Calculated properties

According to HSE06 on r2SCAN geometries, an In atom (bonded to 5 O; to 4 O without the defect; 3.15 Å from the defect) at an O vacancy (charge +2; the missing O was bonded to 2 In and 2 Zn; nearest metals Zn at 2.3 Å, Zn at 3.1 Å, In at 3.1 Å and In at 3.2 Å) in low-density amorphous structure of InGaZnO4 at 5.24 grams per cubic centimetre (remark: such values missed their lab check, which had only other elements; a learned potential made the glass) has a quadrupole coupling C_Q of ¹¹⁵In of 255 MHz.